Simulation summary

C9H3Cl3N4O5 (P21) was studied in HSE06, where its calculated smallest direct band-gap energy E_g,dir equals 3.75 eV and its calculated band gap with SOC equals 3.69 eV.
Within HSE06, C24H18N6O2 (P-1, #2) is found to have a calculated smallest direct band-gap energy E_g,dir of 2.61 eV and a calculated band gap with SOC of 2.47 eV.